{"formula": "Ca6YSe8", "sg": "I4/mmm", "case": "Hf substituting for Ca, 1 in 12", "xc": "mBEEF", "remark": "doubtful: it includes the strain energy of another functional's geometry", "substitution energy [eV]": -0.87}